Calculated properties

Compound & Space group & Case & Functional & Remark & Result \\
\hline
Y$_{2}$Cu$_{3}$Si & No. 69 & neutral Si vacancy, 36-atom cell & r2SCAN meta-GGA & - & mean outward shift of the defect site's first shell of neighbours 0.059 Å; largest shift of a host atom 0.066 Å \\
Cr3Fe3GeAs2 & P-62m & (10-10) surface, 20.4 Å film & HSE06 hybrid DFT & - & magnetic moment 1.9 μB/atom \\
Ba$_{2}$CaRuO$_{6}$ & No. 225 & - & r2SCAN meta-GGA & not the ground state & formation energy -2.4 eV/atom \\
Cs3RbTe2 & P-4m2 & neutral Cs vacancy (site 2 of 3), 24-atom cell, from the pure elements & r2SCAN+D4 & - & formation energy 2.9 eV \\
ZrTaCoSi$_{2}$ & No. 119 & - & r2SCAN meta-GGA & - & lowest optical phonon at the zone centre (negative if imaginary) 115.4 cm⁻¹ \\
W$_{4}$MoS$_{6}$Te$_{4}$ & - & substitutional P on the S site (site 2 of 6) in a sheet, 1 in 18 & HSE06 hybrid DFT & doubtful: it includes the strain energy of another functional's geometry & substitution energy 1.9 eV \\
MgPb$_{2}$Sn$_{2}$Se$_{5}$ & No. 44 & - & LAK & - & hole mass (harmonic mean over directions) 0.208 m_e \\
Pt$_{3}$NiCuAl$_{7}$ & No. 38 & neutral Al vacancy (site 4 of 5), 24-atom cell & r2SCAN meta-GGA & - & mean outward shift of the defect site's first shell of neighbours 0.004 Å; largest shift of a host atom 0.073 Å \\
MoPt2 & Cmcm & Pb substituting for Mo, 1 in 12 & HSE06 hybrid DFT & doubtful: it includes the strain energy of another functional's geometry & substitution energy 2.2 eV \\
4Ha-TaSe$_{2}$ & - & substitutional Re on the Ta site (site 3 of 3), 1 in 12 & optB88-vdW & doubtful: it includes the strain energy of another functional's geometry & substitution energy 1.2 eV \\
double perovskite Ca$_{2}$CrSbO$_{6}$ & - & (010) surface, 11.0 Å film & r2SCAN meta-GGA & - & mean distance to the nearest neighbour 1.960 Å; distance between the film's outermost nuclei 10.47 Å; shortest distance between two atoms 1.674 Å \\
CdHgTe$_{2}$ & No. 62 & (100) surface, 11.6 Å film & DFT (PBEsol) & - & surface energy 0.2 J/m2 \\
Sc4RhPdGa2 & R-3m & Y substituting for Sc (next to 4 Ga, 3 Pd and 1 Rh), 1 in 16 & DFT (PBEsol) & - & density of states within about 0.4 eV of the Fermi level 0.648 states/eV per atom \\
SrY$_{4}$Se$_{5}$ & No. 12 & - & r2SCAN meta-GGA & - & lattice constant a 13.73 Å; lattice constant b 4.129 Å; lattice constant c 10.14 Å; density 5.562 g/cm³; mean distance to the nearest neighbour 2.865 Å; β of the conventional cell 119.5 ° \\
Cs$_{2}$MoOF$_{5}$ & No. 107 & (100) surface, 9.7 Å film & HSE06 hybrid DFT & - & largest spin moment on one atom 0.533 μB \\
Zr$_{6}$GaBi$_{2}$ & No. 189 & - & DFT-LDA & - & density of states within about 0.4 eV of the Fermi level 0.530 states/eV per atom \\
Pt$_{2}$Pd$_{4}$In & No. 12 & - & WC & doubtful: it includes the strain energy of another functional's geometry & formation energy -0.3 eV/atom \\
Cr3Si-type Nb$_{3}$Rh & - & substitutional Ta on the Nb site, 1 in 24 & r2SCAN meta-GGA & - & density of states within about 0.4 eV of the Fermi level 0.812 states/eV per atom \\
Zr$_{5}$Cu$_{2}$Al & No. 139 & (100) surface, 6.4 Å film & PET-MAD-S 1.6 (machine-learned potential) & - & surface energy 1.8 J/m2 \\
Hf$_{6}$NbC$_{4}$N$_{3}$ & No. 8 & neutral N vacancy (site 2 of 3), 42-atom cell & HSE06 hybrid DFT & - & density of states within about 0.4 eV of the Fermi level 0.158 states/eV per atom \\
Ta$_{3}$VPt$_{4}$ & No. 42 & - & HSEsol & - & volume 15 Å³/atom \\
ZrRhAu & No. 107 & substitutional Mn on the Rh site, 1 in 9 & SevenNet-0 (machine-learned potential) & - & substitution energy 1.1 eV \\
LaNi$_{4}$Au & No. 187 & neutral Ni vacancy (6-fold site), 36-atom cell & DFT (PBEsol) & - & mean outward shift of the defect site's first shell of neighbours -0.001 Å; largest shift of a host atom 0.134 Å \\
In$_{2}$SeS & No. 156 & - & r2SCAN+D3(BJ) & - & calculated widest gap near the Fermi level 0.938 eV; calculated gap between filled and empty levels 0.938 eV \\
Fe2CoPt3 & P2/m & (110) surface, 9.2 Å film & EAM (force field) & - & surface energy 2.8 J/m2 \\
ZrCoSi & P4/nmm & - & MACE-MPA-0 (machine-learned potential) & - & formation energy -0.9 eV/atom \\
Fe$_{5}$Co$_{2}$Ni$_{5}$ & No. 12 & - & DFT (PBEsol) & - & magnetic moment 1.6 μB/atom \\
PtAg$_{3}$ & No. 221 & substitutional Au on the Ag site, 1 in 24 & r2SCAN+SOC & - & density of states within about 0.4 eV of the Fermi level 0.339 states/eV per atom \\
Au$_{3}$Cu & No. 47 & (110) surface, 4.1 Å film & r2SCAN meta-GGA & - & work function 5.2 eV \\
Ca$_{2}$MnSbO$_{6}$ & No. 12 & neutral Sb vacancy, 40-atom cell, from the pure elements & AM05 & not the ground state; doubtful: it includes the strain energy of another functional's geometry & formation energy 2.6 eV \\
Sc$_{8}$TeSe$_{3}$ & No. 38 & - & r2SCAN meta-GGA & - & density 4.945 g/cm³; mean distance to the nearest neighbour 2.803 Å; lattice constant a 5.584 Å; lattice constant b 5.584 Å; lattice constant c 15.60 Å; mean distance from Te to its 9 nearest neighbours 2.920 Å \\
Pb$_{4}$Sn$_{3}$S$_{2}$Te$_{5}$ & No. 1 & substitutional Li on the Sn site (next to 3 S and 3 Te), 1 in 6 & r2SCAN meta-GGA & - & substitution energy -1.2 eV \\